Simulation summary

[ωB97M-V/C-PCM//B3LYP-D4] NH₄⁺-assisted cleavage by F⁻ of the Si–Ge bond in a SiH₂(GeH₃)-GeH₃ cluster representing SiGe in water, 3 additional explicit water molecules, 1 M preassociated etchant, direct pathway without adduct formation (remark: this method missed its lab check; no saddle was found, so a constrained structure stands in for it): free energy of activation for step 1 (Si-Ge bond rupture with Si-F bond formation) relative to the separate reactants at 25 °C = 99.3 kJ/mol, Gibbs free energy of TS2 (Si–O bond formation) relative to the separated reactants at 25 °C = 75.0 kJ/mol